ωB97X-D3(BJ) predicts that the prereaction complex for the ligand exchange AlF₃(g) + SiH₂Cl₂(g) → AlClF₂(g) + SiH₂ClF(g) (spin singlet) has an entropy at 298 K and 1 bar relative to the separated reactants of -146.9 J/(mol K) and a total Hirshfeld charge on the first reactant's atoms of -0.27 e.

ωB97X-D3(BJ) gives the reactant complex of the gas-phase ligand exchange Mo(CH2CHCH2)Cp(CO)2 + AlH3 → MoHCp(CO)2 + AlH2(CH2CHCH2) (spin singlet) an entropy at 298 K and 1 bar relative to the separated reactants of -137.1 J/(mol K), a O-Al distance (additional bond between the two reactants) of 2.03 Å, a O-Al Mayer bond order (additional bond between the two reactants) of 0.39 and a total Hirshfeld charge on the first reactant's atoms of 0.28 e.

ωB97X-D3(BJ) gives the reactant complex of the gas-phase abstraction Ru(EtCp)(dmpd) + CH3 → Ru(CH3C(CH2)CHC(CH2)CH2)(EtCp) + CH4 (doublet; dmpd: 2,4-dimethylpentadienyl) an entropy at 298 K and 1 bar relative to the separated reactants of -137.8 J/(mol K), a Ru-C distance (additional bond between the two reactants) of 2.10 Å, a Ru-C Mayer bond order (additional bond between the two reactants) of 0.95, a total Hirshfeld charge on the first reactant's atoms of 0.20 e and a net spin population on the first reactant's atoms of 0.92.

ωB97X-D3(BJ) gives the product complex of the gas-phase reaction Mo(N(CH3)2)4 + SiH3OH → Mo(N(CH3)2)3(OSiH3) + HN(CH3)2 (singlet; second reactant: a molecular model of a lone silanol, in its smallest model; surface modeled: silica) an entropy at 298 K and 1 bar relative to the separated reactants of -188.5 J/(mol K) and a total Hirshfeld charge on the first reactant's atoms of 0.21 e.

ωB97X-D3(BJ) gives the product complex (PC) for the ligand exchange HfF₄(g) + Al(CH₃)₃(g) → Hf(CH₃)F₃(g) + Al(CH₃)₂F(g) (spin singlet) an entropy at 298 K and 1 bar relative to the separated reactants of -158.2 J/(mol K), a F-Al distance (additional bond between the two reactants) of 1.83 Å, a F-Al Mayer bond order (additional bond between the two reactants) of 0.56 and a total Hirshfeld charge on the first reactant's atoms of -0.05 e.

ωB97X-D3(BJ) gives the reactant complex of the gas-phase reaction Ru(C2H5)Cp(CO) + Si(OH)(CH3)(OSiH3)2 → RuH(OSi(CH3)(OSiH3)2)(C2H5)Cp(CO) (singlet; second reactant: a molecular model of a silanol beside a methyl; surface modeled: a low-k organosilicate) an entropy at 298 K and 1 bar relative to the separated reactants of -207.4 J/(mol K) and a total Hirshfeld charge on the first reactant's atoms of 0.13 e.

ωB97X-D3(BJ) predicts that the reactant complex of the gas-phase ligand exchange NiCp2 + AlCl3 → NiCpCl + AlCpCl2 (triplet) has an entropy at 298 K and 1 bar relative to the separated reactants of -158.4 J/(mol K), a H-Al distance (additional bond between the two reactants) of 2.14 Å, a H-Al Mayer bond order (additional bond between the two reactants) of 0.13, a total Hirshfeld charge on the first reactant's atoms of 0.34 e and a net spin population on the first reactant's atoms of 1.99.

ωB97X-D3(BJ) gives the product complex of the gas-phase protolysis Ti(N(CH3)2)3Cp + HCl → Ti(N(CH3)2)2CpCl + HN(CH3)2 (spin singlet) an entropy at 298 K and 1 bar relative to the separated reactants of -174.8 J/(mol K) and a total Hirshfeld charge on the first reactant's atoms of 0.23 e.

ωB97X-D3(BJ) gives an intermediate of the gas-phase silylation RuCp2 + SiH4 → Ru(SiH3)Cp + CpH (singlet, Ru–C not yet broken, Ru–Si already formed, no other reacting bond present) an entropy at 298 K and 1 bar relative to the separated reactants of -118.8 J/(mol K), a Ru-H distance (additional bond between the two reactants) of 1.58 Å, a Ru-H Mayer bond order (additional bond between the two reactants) of 0.74 and a total Hirshfeld charge on the first reactant's atoms of 0.22 e.

ωB97X-D3(BJ) gives an intermediate of the gas-phase ligand exchange CoCp(CO)2 + AlH3 → CoH(CO)2 + AlH2Cp (singlet, both breaking and forming bonds present) an entropy at 298 K and 1 bar relative to the separated reactants of -147.8 J/(mol K), a Co-Al distance (additional bond between the two reactants) of 2.58 Å, a Co-Al Mayer bond order (additional bond between the two reactants) of 0.30 and a total Hirshfeld charge on the first reactant's atoms of 0.09 e.

ωB97X-D3(BJ) gives the reactant complex of the gas-phase reaction Si(CH3)3(N(CH3)2) + Si(OOH)(OSiH3)3 → Si(CH3)3(OOSi(OSiH3)3) + HN(CH3)2 (singlet; second reactant: a molecular model of a hydroperoxide; surface modeled: silica) an entropy at 298 K and 1 bar relative to the separated reactants of -208.0 J/(mol K) and a total Hirshfeld charge on the first reactant's atoms of 0.14 e.

ωB97X-D3(BJ) predicts that the reactant complex of the gas-phase reaction MoO2Br2 + Si(OH)2(OSiH3)2 → MoO2(OSi(OH)(OSiH3)2)Br + HBr (singlet; second reactant: a molecular model of a geminal silanol; surface modeled: silica) has an entropy at 298 K and 1 bar relative to the separated reactants of -195.1 J/(mol K) and a total Hirshfeld charge on the first reactant's atoms of -0.04 e.

ωB97X-D3(BJ) predicts that the product complex of the gas-phase reaction Si(CH3)3(NHSi(CH3)3) + Si(OH)2(OSiH3)2 → Si(CH3)3(OSi(OH)(OSiH3)2) + Si(CH3)3(NH2) (singlet; second reactant: a molecular model of a geminal silanol; surface modeled: silica) has an entropy at 298 K and 1 bar relative to the separated reactants of -195.9 J/(mol K) and a total Hirshfeld charge on the first reactant's atoms of 0.21 e.